Calculated properties

Mo<sub>3</sub>Al<sub>2</sub>Si<sub>4</sub> (space group C2) by HSE (remark: doubtful: it includes the strain energy of another functional's geometry) => E<sub>form</sub> -0.49 eV atom⁻¹
TaNbN<sub>2</sub> (space group Cmc2<sub>1</sub>) by PET-OMAD-S (machine-learned potential) => E<sub>form</sub> -1.36 eV atom⁻¹
Ge<sub>4</sub>Sn (space group R3m) by optB88-vdW => E<sub>form</sub> 0.04 eV atom⁻¹
NiC<sub>2</sub>N<sub>2</sub>SeS (space group Cm) by r²SCAN+rVV10 => E<sub>form</sub> 0.13 eV atom⁻¹
PtAuCuZn (space group Pmmm) by DFT-LDA => E<sub>form</sub> -0.34 eV atom⁻¹
Cs2NaTaTe4 (space group I-42m) by SCAN => E<sub>form</sub> -0.86 eV atom⁻¹
sodium indate (space group I-42d) by GGA-PBEsol (remark: doubtful: it relaxed to a cell whose proportions differ from the given one's by over 8%) => E<sub>form</sub> -1.54 eV atom⁻¹
Hf<sub>2</sub>NbSn (space group P4/mmm) by HSE => E<sub>form</sub> -0.30 eV atom⁻¹